Computed values

## trigonal STeZn2 (space group P3m1, no. 156)
Stillinger-Weber (force field) results
average volume per atom: 24 Å³/atom

## orthorhombic AgCuFr2S4Ti (space group C222, no. 21), ε_[010] = -1%, uniaxial
GGA-PBEsol results
theoretical band gap: 1.5 eV

## tetragonal CaCo2GeSi (space group I4mm, no. 107)
SevenNet-l3i5 (machine-learned potential) results
bulk modulus B_0: 100 GPa

## trigonal AlAsGa2P2 (space group P-3m1, no. 164)
GGA-PBEsol results
mass density: 4.922 g/cm3
average nearest-neighbor distance: 2.547 Å
a: 3.601 Å
cell length c: 9.112 Å
mean Ga-site bond distance (CN = 6): 2.597 Å